Hf₄S₄Se₆W [P3m1]
functional: rev-vdW-DF2
ρ: 7.312 g/cc
nearest-neighbor distance averaged over all atoms: 2.588 Å
unit-cell parameter a: 3.615 Å
c-axis lattice parameter: 30.09 Å
mean distance between the tungsten site and the 6 closest atoms: 2.597 Å

ordered GaTe₀.₅S₀.₅ [R3m], -3% uniaxial strain along [1-100], other dimensions held
functional: GW (G₀W₀@r2SCAN)
theoretical band gap: 1.58 eV